bare Ru(0001), reaction HfCp2Cl2 → Hf(C5H5)2Cl* + Cl* (HfCp2Cl2 = dichlorobis(cyclopentadienyl)hafnium) at a full inhibitor layer of butanethiol (bound by BuSH → C4H9S* + ½ H2; 5.7 per nm²), less one molecule per cell,, 1.57 nm² cell by r²SCAN+rVV10 (remark: its electronic state is in doubt) -> partial charge of the reacting Ru atom at the transition state from Bader analysis 0.13 e, partial charge of the reacting Hf atom at the transition state from Bader analysis 1.98 e, partial charge of the reacting Cl atom at the transition state from Bader analysis -0.63 e